First-principles data

Formula	Symmetry	Case	experiment	Theory	Remark	Result
TiW₂N₃	P6₃mc	-	-	PET-OMAD-S (machine-learned potential)	-	formation energy from the elements -0.64 eV atom⁻¹
TiCoAg	I4mm	-	-	PBEsol	-	calculated bandgap 0.00 eV
NOCl	P2₁/c	pressure: 6 GPa	-	rVV10	-	calculated bandgap 1.43 eV
ZrTiPt	I4mm	-	-	MS2	-	DOS within ~0.2 eV of EF 0.563 states/eV per atom; mean Fermi velocity ⟨vF⟩ 4.778 10⁵ m/s
YSH	P6₃/mmc	(112̄0)-plane biaxial strain: +2%, cell clamped out of plane	-	PBEsol	-	softest optical mode frequency at q = 0 (negative if unstable) 118.9 cm-1
SrCa₃O₄	Pm3̄m	-	-	PBEsol+D3(BJ)	-	softest optical mode frequency at q = 0 (negative if unstable) 149.2 cm-1; ε∞ (isotropic average) 3.882; static refractive index n(0) averaged over directions 1.970; birefringence Δn (ne − no) 0.000
MgWS4	P2/c	-	-	PBE0	-	calculated bandgap 1.10 eV
zinc-blende BeTe	-	-	band gap 2.8 eV (indirect)	HSE06	-	calculated bandgap 2.71 eV
Ag₄I₃Cl	Pm3̄m	-	-	r2SCAN	-	V/N 27.1 Å^3/atom
SbInO₃	R3c	-	-	r2SCAN	doubtful	ε∞ (isotropic average) 4.095; static refractive index n(0) averaged over directions 2.024; birefringence Δn (ne − no) -0.066
NaYOsH₆	F4̄3m	pressure: 8 GPa	-	HISS	-	calculated bandgap 4.89 eV
Cd₆Te₅Se	Cm	-	-	r2SCAN	-	V/N 34.1 Å^3/atom
Ba₂ZrPbO₆	Fm3̄m	-	-	TM	-	V/N 15.3 Å^3/atom
CaSiO3	P212121	-	CaSiO3 (wollastonite, P-1): static permittivity 6.57 (60 Hz, 250 mesh powder in liquid, powder in dielectric liquid)	PBEsol	-	static k value 8.6
Ti₃Ir₂CoAl₃	P6̄2m	-	-	r2SCAN+SOC	-	DOS within ~0.2 eV of EF 0.393 states/eV per atom; largest local spin magnetic moment μ_spin 0.688 Bohr magnetons; magnitude of the largest atomic orbital magnetic moment 0.015 Bohr magnetons
TaNiSi	F4̄3m	pressure: 10 GPa	-	HSE06	-	DOS within ~0.2 eV of EF 0.499 states/eV per atom; mean Fermi velocity ⟨vF⟩ 5.217 10⁵ m/s
ScMnCuPt	F4̄3m	-	-	PBEsol	-	magnetic moment per atom 1.04 μB/atom
RuPdSi	P4/nmm	-	-	HSE06	doubtful: it relaxed to a cell whose proportions differ from the given one's by over 8%	V/N 14.9 Å^3/atom
Ti₃TaN	Pm3̄m	-	-	PBEsol	-	K0 192 GPa
F	R3̄m	pressure: 2 GPa	-	HSE06+D3	without LO-TO splitting	highest optical phonon frequency at Γ 1106 cm-1
Na₂Li₂SnO₄	C2/m	-	-	r2SCAN	-	V/N 11.8 Å^3/atom
La₄Se₃SAt₄	Cm	-	-	LDA	-	formation energy from the elements -1.84 eV atom⁻¹
V₅Pt	Cmmm	keeping the Ta₅Pt lattice	-	PBEsol	-	magnetic moment per atom 0.04 μB/atom
CrAl₂	P6/mmm	-	-	OFR2	-	formation energy from the elements 0.06 eV atom⁻¹
Ti₃NbN₄	Pmm2	-	-	SevenNet-0 (machine-learned potential)	without LO-TO splitting	highest optical phonon frequency at Γ 629 cm-1
VCr₃B₂	Fmm2	uniaxial strain ∥ [001]: +0.8%	-	r2SCAN+rVV10	-	DOS within ~0.2 eV of EF 0.743 states/eV per atom; strain energy 0.794 meV per atom; uniaxial stress σ (positive in tension) 3.465 GPa
NbMoCu6	P4/mmm	-	-	SOGGA	-	DOS within ~0.2 eV of EF 0.417 states/eV per atom
Sr3Fe2PbO9	P-3m1	-	-	HSE12s	-	DOS within ~0.4 eV of EF 0.070 states/eV per atom; DOS spin polarization near EF 99.04 %; largest local spin magnetic moment μ_spin 3.884 Bohr magnetons
CuAgB₂S₂Se₂	C2	-	-	r2SCAN	doubtful: two programs disagree under PBEsol	me* 0.52 mₑ
CaCo2Si2	I4/mmm	-	-	HSE06	-	DOS within ~0.2 eV of EF 0.220 states/eV per atom
Cd2HgSTe2	Imm2	-	-	r2SCAN	-	softest optical mode frequency at q = 0 (negative if unstable) 18.13 cm-1
VGe2	I4/mmm	-	-	r2SCAN	-	V/N 14.5 Å^3/atom